DFT results

GGA-PBEsol predicts that a (001)-cut slab of In (approximately 13 Å thick, with Ti on the outermost In sites) (remark: doubtful) has a vacuum work function of 2.73 eV. r2SCAN+rVV10 gives a sheet of ZrSnSe4 (C2/m) (4 layers) a vacuum work function of 6.12 eV.